C sitting interstitially at the (113) twin boundary in TiSi2 (C54 structure) (area per solute 0.72 nm², axis convention a < b < c) was studied in RPBE (remark: not checked against measurements), where its minimum segregation energy over all sites, referenced to an interstitial site in bulk TiSi2 (negative = attractive) equals -1.78 eV.
interstitial F at the coincidence interface of C54 TiSi2(001) with bcc Ta(110) (most stable interstitial site, one solute atom per 1.18 nm², matched at 6:15 surface cells, rotated by 10.7°, Ta strained by 1.6% and 0.2%, with a the shortest axis and c the longest) was studied in r2SCAN meta-GGA (remark: not checked against measurements; an idealized interface, with no sites tried inside the Ta), where its energy of the segregated solute minus that of the solute at an interstitial site in bulk TiSi2 equals -1.92 eV.
interstitial N at the coherent interface of C54 TiSi2(001) with O-terminated α-quartz SiO2(0001) (0.59 nm² per solute atom, 1:1 coincidence of surface unit cells, 0.1° in-plane rotation, strain in SiO2 of -2.9% and -3.4%, a-axis shortest and c-axis longest) was studied in r2SCAN meta-GGA (remark: not checked against measurements; an idealized interface, with no sites tried inside the SiO2), where its minimum segregation energy over all sites, referenced to an interstitial site in bulk TiSi2 (negative = attractive) equals -2.41 eV.
Within r2SCAN meta-GGA, interstitial H at the metastable form of the coincidence interface of C54 TiSi2(001) with N-terminated TiN(111) (most stable interstitial site, one solute atom per 1.38 nm², matched at 7:19 surface cells, rotated by 4.2°, TiN strained by -3.1% and -3.6%, with a the shortest axis and c the longest) (remark: not checked against measurements; an idealized interface, with no sites tried inside the TiN; the clean interface may be only metastable) is found to have an energy of the segregated solute minus that of the solute at an interstitial site in bulk TiSi2 of -0.71 eV.
Within r2SCAN meta-GGA, interstitial F at the coincidence interface of C54 TiSi2(001) with Si-terminated 3C-SiC(111) (one solute atom per 0.59 nm², matched at 3:7 surface cells, rotated by 10.7°, SiC strained by 1.6% and 1%, with a the shortest axis and c the longest) (remark: not checked against measurements; an idealized interface, with no sites tried inside the SiC) is found to have a minimum segregation energy over all sites, referenced to an interstitial site in bulk TiSi2 (negative = attractive) of -2.19 eV.
Within r2SCAN meta-GGA, interstitial H at the coincidence interface of C54 TiSi2(001) with Ru(0001) (one solute atom per 0.79 nm², matched at 1:3 surface cells, rotated by 29.9°, Ru strained by 2% and 1.4%, with a the shortest axis and c the longest) (remark: not checked against measurements; an idealized interface, with no sites tried inside the Ru) is found to have a minimum segregation energy over all sites, referenced to an interstitial site in bulk TiSi2 (negative = attractive) of -0.10 eV.
Within r2SCAN meta-GGA, interstitial F at the metastable form of the coincidence interface of C54 TiSi2(001) with N-terminated wurtzite AlN(000-1) (most stable interstitial site, one solute atom per 0.79 nm², matched at 4:9 surface cells, rotated by 0.1°, AlN strained by 2.5% and 1.9%, with a the shortest axis and c the longest) (remark: not checked against measurements; an idealized interface, with no sites tried inside the AlN; the clean interface may be only metastable) is found to have an energy of the segregated solute minus that of the solute at an interstitial site in bulk TiSi2 of -3.79 eV.
interstitial F at the coincidence interface of C54 TiSi2(001) with Ta-terminated WC-type TaN(0001) (most stable interstitial site, one solute atom per 1.38 nm², matched at 7:19 surface cells, rotated by 4.2°, TaN strained by -1.2% and -1.8%, with a the shortest axis and c the longest) was studied in r2SCAN meta-GGA (remark: not checked against measurements; an idealized interface, with no sites tried inside the TaN; the host has moments that may be an artifact), where its energy of the segregated solute minus that of the solute at an interstitial site in bulk TiSi2 equals -1.98 eV.
Within r²SCAN+rVV10, interstitial H at the coincidence interface of C54 TiSi2(001) with two sheets of graphene (one solute atom per 0.59 nm², matched at 1:4 surface cells, rotated by 0.1°, graphene strained by -2.8% and -3.4%, with a the shortest axis and c the longest) (remark: not checked against measurements; an idealized interface, with no sites tried inside the graphene) is found to have a minimum segregation energy over all sites, referenced to an interstitial site in bulk TiSi2 (negative = attractive) of -0.75 eV.